First-principles data

Li1 Na1 O4 Se1(100) slab [I-4], 10.5 Å thick; DFT-PBEsol; conduction band minimum below the vacuum level: 3.6 eV
Cu3 Mg2 Ni1 [R-3m], V_Mg (q = 0), 24-atom host supercell, chemical potentials taken from the elemental phases; vdW-DF-cx (remark: doubtful: it includes the strain energy of another functional's geometry); E_f: 2.2 eV
In1 La1 Zn2, (001) film, approximately 8 Å thick, indexed in the ordered unit cell, with Al on the outermost In sites; DFT-PBEsol; calculated bandgap: 0.0 eV
Bi1 Cs4 Na4 Sb3 Tl4 [R3m]; DFT-r2SCAN; harmonic mean of the directional hole effective masses: 0.460 m_e; ΔH_mix relative to CsNaTlBi (R3m) and CsNaTlSb (R3m): 0.222 meV per atom
Ca5 Mg1 S2 Te4 [C2/m]; SG4 (remark: doubtful: it includes the strain energy of another functional's geometry); ΔH_mix relative to Ca5MgS6 (C2/m) and Ca5MgTe6 (C2/m): 49.43 meV per atom
I4 Sr1 [P-1], V_Sr (q = 0), 30-site supercell; DFT-PBEsol; calculated widest gap in the density of states around EF: 1.327 eV; calculated ε(lowest unoccupied) − ε(highest occupied): 0.105 eV
Ba2 Cd4 Ge3 Li4 Si1 [Cm]; DFT-r2SCAN (remark: doubtful: it includes the strain energy of another functional's geometry); formation energy from the elements: -0.4 eV atom⁻¹
Al3 Co2 Rh1(110) slab [P4/mmm], 4.1 Å thick; MACE-MPA-0 (machine-learned potential); E_surf: 2.1 J m⁻²
Nb1 Ru4 Ti3(110) slab [P4/mmm], 10.8 Å thick; PET-MAD-S 1.6 (machine-learned potential); E_surf: 2.6 J m⁻²
Cd1 Hg2 Ti1 [P4/mmm], V_Hg (q = 0), 32-site supercell; DFT-r2SCAN; density of states within about 0.4 eV of the Fermi energy: 0.592 states/eV per atom; spin polarisation in the vicinity of the Fermi level: 0.70 %; total magnetization of the cell: 13.93 Bohr magnetons; largest atomic spin magnetic moment: 1.481 Bohr magnetons
MgYCu2 [Fm-3m]; r²SCAN+SOC; density of states within about 0.4 eV of the Fermi energy: 0.624 states/eV per atom
TiV [P4/nmm]; TM; volume: 15 Å^3/atom
La1 Mg4 Zn8 [C2/m], V_Zn (q = 0) (site 2 of 4), 26-atom host supercell, chemical potentials taken from the elemental phases; SevenNet-l3i5 (machine-learned potential); E_f: 0.7 eV
Au2 Sn2 Zn3 [P63/mmc], In_Sn, on 1 of 12 sublattice sites; MS0; density of states within about 0.4 eV of the Fermi energy: 0.294 states/eV per atom
Ga1 Hf5 Mn4(110) slab [P4/mmm], 8.9 Å thick; BLYP; net magnetization: 0.7 Bohr magnetons per atom
In2Ga2P3As [Pm], neutral Ga-on-P antisite (site 3 of 6), 32-atom cell, from the pure elements; TM (remark: doubtful: it includes the strain energy of another functional's geometry); E_f: 2.1 eV
InAl4N2P3 [R3m]; DFT-r2SCAN; volume: 17 Å^3/atom
As1 Ga1 In1 N1 [Pmc21], O_N, on 1 of 8 sublattice sites; vdW-DF3-opt2; calculated ε(lowest unoccupied) − ε(highest occupied): 0.000 eV
In4Ga2PAs5 [P1], neutral As interstitial, 36-atom cell, from the pure elements; GAM (remark: doubtful: it includes the strain energy of another functional's geometry); E_f: 3.3 eV
Ge1 Hg1 Rb2 Se4(100) slab [I-4], 11.6 Å thick; DFT (LDA); conduction band minimum below the vacuum level: 4.1 eV
LaZnAsN [R3m], (11-20) surface, 7.9 Å film; r²SCAN+SOC (remark: doubtful: it includes the strain energy of another functional's geometry); E_surf: 0.8 J m⁻²
Ga1 Ge4 Ni2 Sc4 [C2/m]; DFT-HSE06 (remark: doubtful: it includes the strain energy of another functional's geometry); formation energy from the elements: -0.8 eV atom⁻¹
Mg3La2Pd2, (100) film, about 14 Å thick (on the ordered crystal's own axes); DFT-PBEsol; density of states within about 0.2 eV of the Fermi energy: 0.729 states/eV per atom
TaNbO5 [Pm], neutral Ta vacancy, 28-atom cell; DFT-PBEsol (remark: doubtful: the moment doesn't fit the electron count, so bands are partly filled on this k-mesh); total magnetization of the cell: 4.554 Bohr magnetons; largest atomic spin magnetic moment: 0.892 Bohr magnetons